Simulation summary

formula	case	functional	remark	thermodynamic threshold energy at 0 K [eV]
H⁻ + TaHCl2⁺ ion-pair channel of gas-phase TaH2Cl2 under electron impact	-	PBE0-D3(BJ)//ωB97X-D3(BJ)	not checked against measurements	10.10
gas-phase ion-pair formation e⁻ + Mg(thd)2 → Mg(thd)⁺ + thd⁻ + e⁻	thd: 2,2,6,6-tetramethyl-3,5-heptanedionato	r2SCAN-D4//ωB97X-D3(BJ)	not checked against measurements	8.52